According to harmonic transition-state theory on RPBE//rev-vdW-DF2, the ethyl-to-ethylidene step CpRu(CO)2Et* → CpRu(CO)2(CHCH3)* + H* on Ru(101̄5) with a precoverage of 4.1 C₂H₅ per square nanometre (periodic surface cell of 1.69 square nanometres) (remark: any barrier to entering the layer is left out; may be too fast, as any rise to the separated fragments isn't counted) has a log10 of the probability of reaction per impinging gas molecule at 300 °C, provided the layer does not block it of -16.1.
According to DFT-PBEsol, the band of the rock of CH3 bonded to C (mixed with the rock of CH2 bonded to C and N; the lower in wavenumber of 2 such; 2 modes per cell) at the reacting site after the step N-H* + Hf(NEtMe)4 → N-Hf(NEtMe)3* + HNEtMe on β-Si₃N₄(0001) (NH₂: 6.0 nm⁻², NH: 6.0 nm⁻²) (slab model with a cell area of 1.5 nm²) (remark: such values missed their lab check in r2SCAN+rVV10; the product may have lower forms) has a harmonic vibrational frequency (intensity-weighted average) of 759 cm-1.
According to harmonic transition-state theory on rev-vdW-DF2, the HfSi(210) surface reaction SiBr₂Cl* → SiBr₂* + Cl* (Si-terminated slab, cell edges b < c < a) (remark: this method missed its lab check on barriers) has a log10 k_fwd (s⁻¹) at 200 °C of 10.9, a log10 k_fwd (s⁻¹) at 300 °C of 11.2, a log10 k_fwd (s⁻¹) at 400 °C of 11.4 and a lg(k_rev/s⁻¹) at 300 °C, site-normalised, unit coverages of 7.3.
At the DFT-HSE06 level, Ag on In's site in bixbyite In2O3 (space group Ia-3) (charge -1, spin 1/2, on the In site with 6 O at a mean 2.19 Å, about C2 symmetry, nucleus: O with 1 Ag at 2.12 Å and 3 In at 2.15 to 2.20 Å, 2.12 Å from the atom with the most spin, mean of 2 alike) (remark: the sign means little, as η is near 1) shows a ¹⁷O quadrupole coupling constant of -1.94 MHz and an asymmetry parameter η of 0.94.
According to RPBE on r2SCAN geometries, La diffusing by the vacancy mechanism in trigonal W₂C (tungsten hemicarbide) (space group P3̄1m, no. 162) (W-site species + V_W pair, chemical-potential range cut off by elemental precipitation or spontaneous vacancies, stability against other compounds not imposed) (remark: the same calculation in r2SCAN missed its lab check; diffusion in real samples may be far faster) has a W-rich activation energy for diffusion via equilibrium vacancies of 3.39 eV and a C-rich activation energy for diffusion via equilibrium vacancies of 3.34 eV.
According to binary-encounter-Bethe (BEB) theory on G0W0 levels//ωB97X-D3(BJ), gaseous NiCl(OH) (name: chloro(hydroxo)nickel) (remark: not checked against measurements) has a peak total electron-impact ionisation cross-section of 8.37 Å² and a position of the maximum in the electron ionisation cross-section of 96 eV.
According to DFT-r2SCAN, interstitial O near the interfaces of HfO₂ over SiO₂ on Si(001) (0.6 Å into the Si from interface 1, the upper (001) face of Si against SiO2, bonded to 2 Si at charge 0, bonded to 2 Si at charge -2, Fermi level at the VBM of Si, against O2 molecules) (remark: one site in one model; its rebonding leaves an atom further out short of a bond; its depth differs with its charge; not checked against measurements) has a defect formation energy in charge state -2 of -0.35 eV.
According to RPBE on rescaled rev-vdW-DF2 geometries, Nb in place of one Al atom in the top plane of the Al(111) surface (remark: the same calculation in rev-vdW-DF2 missed its lab check on pure metals) has a formation energy of substitutional Nb on the Al site (referenced to the elemental solids) of -0.42 eV and a solute segregation energy (zero at the corresponding site 4.7 Å deep, negative where this site is more stable) of 0.73 eV.
According to harmonic transition-state theory on r2SCAN+rVV10//rev-vdW-DF2, SiH₂Cl₂* → SiH₂Cl* + Cl* on Mo-precovered, Si-terminated Mo₃Si(110) (17.7 Mo/nm²) (periodic surface cell of 1.35 square nanometres) (remark: the same calculation in rev-vdW-DF2 missed its lab check on clean surfaces' barriers; may be too fast, as any rise to the separated fragments isn't counted; a reactant or product has no intact minimum; further bonds break past the saddle) has a log10 of the reactive sticking probability at 300 °C of 0.0.
At the PBEsol on r2SCAN geometries level, an Mo atom inserted into amorphous Ga₂O₃ (charge q = +4, EF − E_VBM = Eg/2, mean of the per-cell minimum-energy sites) (remark: not checked against measurements; a learned potential made the glass; charge or spin leaves the guest in some cells; this method may prefer other sites) shows a solution energy relative to bulk Mo of -3.19 eV and a solution energy relative to a free molybdenum atom of -10.31 eV.
At the DFT-PBEsol level, Cl diffusion along the coherent interface of Ir(111) with Ru(0001) (1:1 lattice match, 0° rotation, strains of 0.5% and 0.5% in Ru) (remark: the same calculation in r2SCAN missed its lab check; an idealized interface) shows a substitutional Cl energy relative to the most stable Cl site there of 0.00 eV and a relative stability of the Cl_Ir–V_Ir pair (energy above the most stable Cl state there) of 0.74 eV.
At the HSE06 ΔSCF on r2SCAN+rVV10 geometries level, a C atom (in C4H13AlN; bonded to 3 H and C) of the adsorbed product of the step O-H* + AlH3(NEtMe2) → O-AlH2(NEtMe2)* + H2 on hydroxylated α-Al2O3(0001), with 15.3 bridging OH per nm² (coverage 0.73 per nm²) (remark: not checked against measurements; the product may have lower forms) shows a core-level C 1s binding-energy shift (relative to C bonded to 3 H and C in gaseous AlH3(NEtMe2)) of -1.50 eV.
According to r2SCAN on HSE06 geometries, a nearest-neighbor Si_La–Oᵢ pair in hexagonal lanthanum(III) oxide (space group P3̄m1, no. 164) (charge +2, spin 1/2, about Cs symmetry, nucleus: La with 7 O at 2.34 to 2.77 Å, 4.77 Å from the atom with the most spin) has a net spin within the atom's Voronoi cell of 0.001 electrons.
According to RPBE, CdTe (space group F-43m) (in hydrostatic tension) (remark: not checked against measurements; in r2SCAN an instability sets in before the peak) has an ideal strength under isotropic triaxial tension (first maximum of the Cauchy stress) of 4.55 GPa and an average linear strain (engineering) at peak stress of 14 %.
At the DFT-HSE06 level, a nearest-neighbor Ti_Hf–V_Hf pair in tetragonal HfSiO₄ (hafnium(IV) silicate) (space group I4₁/amd, no. 141) (charge -1, spin 1/2, about C1 symmetry, nucleus: Si with 4 O at 1.63 Å, 3.41 Å from the atom with the most spin) (remark: this charge is never the stable one; the isotropic part lacks core polarization) shows a smallest-magnitude principal value of the ²⁹Si hyperfine tensor of 0.49 MHz, a ²⁹Si A-tensor principal component of second-largest magnitude of 1.61 MHz and a largest-magnitude principal value of the ²⁹Si hyperfine tensor of 1.70 MHz.
At the level of a mean-field microkinetic model on RPBE//rev-vdW-DF2 (worse than guessing on published processes), thermal ALD, Ni(tmeda)Cl₂ → N₂O, Ni on Ni(111) (doses: 10 Pa for 2 s then 100 Pa for 10 s, with 5 s purges, tmeda: tetramethylethylenediamine) (remark: this model missed its lab check; the model has no sink for the precursor's carbon, so any that stays limits growth; the precursor may be bound too weakly, as this method favours another spin; unlimited, CVD-like growth from an endless supply of gas, with solid C favoured) shows a net growth per cycle of nickel at a deposition temperature of 400 °C of 1.3 atoms/nm².
At the rev-vdW-DF2 level, Sc(acac)3 adsorbed on Al/Sc-terminated Al3Sc(111) precovered with 15.3 Al per nm² (2.03 nm² cell, acac: acetylacetonate) (remark: the surface itself rearranges; an adsorbed state may be short-lived) shows a q_Bader(ads) of -1.89 e, a ΔWF on adsorption of -1.04 eV and a largest harmonic frequency of the adsorbed species of 3114 cm-1.
At the rev-vdW-DF2 level, a parallel bilayer of MoSi2N4 in AbBcBbA AbBcBbA stacking (εxx = εyy = -4%, atomic planes listed from the bottom, A/B/C for anions and a/b/c for cations) (remark: not checked against measurements) shows a relative energy with respect to AbBcBbA BcCaCcB stacking of 44.33 meV per unit cell and a vertical separation between the closest atomic planes of neighboring layers of 3.379 angstrom.
According to RPBE on rescaled PBEsol geometries, a freestanding 2.98-nm-thick (101̄0)-oriented thin film of hexagonal Co (cobalt metal) (space group P6₃/mmc, no. 194) (conduction along [0001] at 300 K, 28 layers of atoms, each face ending in Co and cut 0.71 Å above the layer beneath) (remark: not checked against measurements; a lower magnetic state may have been missed) has a Sharvin conductance per unit width of 41.4 G₀/nm, a conductance per unit cross-section in the ballistic limit of 1.05 ×10¹⁵ S/m², a per-area ballistic conductance ratio (G/A)/(G/A)_bulk of 0.787, a conductivity ratio σ/σ_bulk assuming equal, constant relaxation times of 0.681 and a G↑/(G↑ + G↓) in the ballistic limit (↑ = majority spin) of 33 %.
According to DFT-r2SCAN, Pt on Nb's site in NbN (space group P-6m2) (rich limits set by the pure elements or spontaneous vacancies, ignoring other compounds) (remark: not checked against measurements) has a dissolution energy of Pt from bulk Pt (Nb-rich) of 4.78 eV and a dissolution energy of Pt from bulk Pt (N-rich) of 2.12 eV.
At the r2SCAN-D4//ωB97X-D3(BJ) level, gaseous SnH3(hmds) (name: (bis(trimethylsilyl)amido)trihydridotin) (remark: not checked against measurements) shows a VIE of 8.05 eV, an AIE of 7.64 eV, an adiabatic electron affinity (EA_a) of 0.31 eV and an anion vertical detachment energy of 1.93 eV.
According to optB88-vdW//rev-vdW-DF2, HCO on the (111) surface of iridium precovered with 7.8 CO species per nm² (periodic surface cell of 1.03 square nanometres) (remark: the same calculation in rev-vdW-DF2 missed its lab check on clean surfaces; the layer rearranges into a higher form than its reference, and a lower one may exist) has a formation energy relative to CH₄(g), H₂O(g) and H₂(g) of 1.42 eV and a change in adsorption energy relative to the clean surface (positive = weaker binding) of 0.33 eV.
At the r2SCAN molecular dynamics level, the recoil ejection of O from the surface of bare anatase TiO2(001) (kick along the outward normal to the O atom, which has 3 O-Ti bonds to the surface and lies 0.92 Å below the highest atom, 1.28 nm² cell at 0 K) (remark: not checked against measurements) shows an Eth for recoil ejection of 11.0 eV and a threshold recoil energy normalized to the frozen-atom removal energy of 1.29.
According to DFT-r2SCAN, an H atom (neighbours Zn at 1.58 Å (which has 3 O), In at 2.01 Å (5 O); nearest O at 2.60 and 2.69 Å) at interstitial H (charge -1; as H on metal; nearest metals Zn at 1.6 Å, In at 2.0 Å, Zn at 2.7 Å, Zn at 2.8 Å and Zn at 3.1 Å) in amorphous 4:2:3 indium-gallium-zinc oxide (remark: such values missed their lab check, which had only other elements; a learned potential made the glass; usually not the lowest form at this charge; includes a lasting rearrangement of the glass) has a C_Q(²H) of 0.068 MHz and an electric field gradient asymmetry parameter of 0.34.
At the rev-vdW-DF2 level, an ordered monolayer of the alcohol C12H26O (R-OH → RO* + H*, R = dodecyl, H* on a surface anion) on bare monoclinic ZrO₂(001) substrate (packing density 2.48 molecules/nm², 2 per supercell) (remark: not checked against measurements; the surface may rebuild to a lower form; includes a rearrangement of the surface) shows a ΔE_rxn per molecule (vs uncoated surface + gas, negative if favourable) of -2.84 eV and a ΔE_rxn per unit area (vs uncoated surface + gas, negative if exothermic) of -7.1 eV/nm².
According to G0W0@ωB97X-D3(BJ)//ωB97X-D3(BJ), gaseous AlOCl (name: chlorooxoaluminium) has a BE of occupied level 1 (levels counted from the highest, degeneracies grouped) of 10.4 eV.
At the RPBE-D3(0) on r2SCAN+rVV10 geometries level, one Ar atom on free-standing single-layer 1H-MoSe₂ bearing one top-face O-for-Se substitution (remark: r2SCAN+rVV10 missed its lab check on the few such cases measured) shows an upper-side physisorption energy E_ads, negative for binding of -0.150 eV and an adsorption energy (in its physisorption well on the way out below, negative if bound) of -0.095 eV.
At the CCSD(T)//ωB97X-D3(BJ) level, the gas-phase ion-pair formation e⁻ + LaCl2(NHtBu) → LaCl2⁻ + NHtBu⁺ (rearranged) + e⁻ (remark: not checked against measurements) shows a thermodynamic threshold (T = 0 K) of 7.67 eV.
According to HSE06 on r2SCAN geometries, the S PKA in MoS₂ (molybdenum(IV) sulfide) (2H stacking, CN = 3 (Mo), 150-atom cell, 0 K, cell parameters from r2SCAN+rVV10, launched in the [-0.18 -0.82 1 0.12] direction, 50° off the nearest bond, miss distance 0.8 Å from the Mo atom 3.9 Å in front, one MD trajectory, 24.8 eV PKA) (remark: not checked against measurements) has a stored energy of the relaxed damage of 6.06 eV.
At the DFT-r2SCAN level, interstitial H near the interface of amorphous Al2O3 on amorphous Si3N4 (2.4 Å into the amorphous Si3N4 from interface 2, bonded to 1 N at charge +1, bonded to 1 Si at charge -1) (remark: one site in one model; shallow levels aren't counted; its depth differs with its charge) shows an equilibrium trap charge state with EF at Ev of a-Si₃N₄ of 1 e and a stable charge q with the Fermi energy at the amorphous Si₃N₄ conduction-band edge of -1 e.
According to harmonic transition-state theory on RPBE//rev-vdW-DF2, the reaction Al(CH3)I2* → Al(CH3)I* + I* on Al/Cu-terminated η2-CuAl(001) (axes b < c < a) (remark: the saddle has no imaginary mode on a rigid slab) has a log10 k_fwd (s⁻¹) at 200 °C of 9.3, a log10 k_fwd (s⁻¹) at 300 °C of 9.9, a log10 k_fwd (s⁻¹) at 400 °C of 10.3, a lg(k_rev/s⁻¹) at 300 °C, site-normalised, unit coverages of 10.0 and a log10 of the reactive sticking probability at 300 °C of 0.0.
According to rev-vdW-DF2 on r2SCAN+rVV10 geometries, one Re atom on free-standing monolayer 1H-WSe2 with two neighbouring Se vacancies in the upper face (remark: not checked against measurements; assumes that the spin changes freely; leaving the opening costs more) has a top-to-bottom penetration barrier (Eb) from the as-landed adsorbed state of 1.38 eV and a penetration barrier from below, relative to the landing site of 1.08 eV.